Computed values

Crystal	Symmetry	Functional	Result
PdBiSb	Pmn21	r2SCAN+rVV10	mean Bader charge on palladium atoms -0.55 e; mean Bader charge on bismuth atoms 0.33 e; mean Bader charge on antimony atoms 0.22 e
MgV3O(PO4)3	P21/m	r2SCAN+U	mean Bader charge on magnesium atoms 1.81 e; mean Bader charge on vanadium atoms 2.02 e; mean Bader charge on phosphorus atoms 3.89 e; mean Bader charge on oxygen atoms -1.50 e
Rb4GaBr7	C2	r2SCAN+rVV10	mean Bader charge on rubidium atoms 0.85 e; mean Bader charge on gallium atoms 1.41 e; mean Bader charge on bromine atoms -0.69 e
Ba2Cu2US5	#12	r²SCAN	mean Bader charge on barium atoms 1.48 e; mean Bader charge on copper atoms 0.46 e; mean Bader charge on uranium atoms 2.04 e; mean Bader charge on sulfur atoms -1.19 e
La4SiBr6	#55	r2SCAN+rVV10	mean Bader charge on lanthanum atoms 1.64 e; mean Bader charge on silicon atoms -2.09 e; mean Bader charge on bromine atoms -0.75 e
LaRu2Ga3	P6/mmm	r²SCAN	mean Bader charge on lanthanum atoms 1.37 e; mean Bader charge on ruthenium atoms -0.74 e; mean Bader charge on gallium atoms 0.04 e
LiAgPdCl6	#102	r²SCAN	mean Bader charge on lithium atoms 0.92 e; mean Bader charge on silver atoms 0.76 e; mean Bader charge on palladium atoms 1.02 e; mean Bader charge on chlorine atoms -0.45 e
Y2Ti4Al3C3	C2/c	r²SCAN	mean Bader charge on yttrium atoms 1.67 e; mean Bader charge on titanium atoms 1.45 e; mean Bader charge on aluminum atoms -0.99 e; mean Bader charge on carbon atoms -2.06 e
CsK2AgO2	#139	r2SCAN+rVV10	mean Bader charge on cesium atoms 0.77 e; mean Bader charge on potassium atoms 0.79 e; mean Bader charge on silver atoms 0.17 e; mean Bader charge on oxygen atoms -1.26 e
BiNbO4	#36	r²SCAN	mean Bader charge on bismuth atoms 2.02 e; mean Bader charge on niobium atoms 2.89 e; mean Bader charge on oxygen atoms -1.23 e
Tl2PdI2Cl2	#25	r2SCAN+rVV10	mean Bader charge on thallium atoms 0.69 e; mean Bader charge on palladium atoms 0.38 e; mean Bader charge on iodine atoms -0.30 e; mean Bader charge on chlorine atoms -0.59 e
YNiZn	#189	r²SCAN	mean Bader charge on yttrium atoms 1.57 e; mean Bader charge on nickel atoms -1.17 e; mean Bader charge on zinc atoms -0.40 e
K4IrO6	#167	r²SCAN	mean Bader charge on potassium atoms 0.86 e; mean Bader charge on iridium atoms 2.50 e; mean Bader charge on oxygen atoms -0.99 e
La4In3Ga	P4/mmm	r²SCAN	mean Bader charge on lanthanum atoms 1.19 e; mean Bader charge on indium atoms -1.17 e; mean Bader charge on gallium atoms -1.26 e
Ag14ZnIn	#38	r²SCAN	mean Bader charge on silver atoms -0.04 e; mean Bader charge on zinc atoms 0.23 e; mean Bader charge on indium atoms 0.40 e
Cu5As	#189	r²SCAN	mean Bader charge on copper atoms 0.08 e; mean Bader charge on arsenic atoms -0.38 e